According to LAK on r2SCAN geometries, a Ga atom (bonded to 4 O at 1.82 to 1.93 Å) in low-density a-InGaZnO₄ model with ρ = 5.53 g·cm⁻³ (sample 8, generated by quenching, no defect introduced) (remark: such values missed their lab check; a learned potential made the glass; the sign means little, as η is near 1) has a ⁷¹Ga quadrupole coupling C_Q (eQV_zz/h) of 22.5 MHz.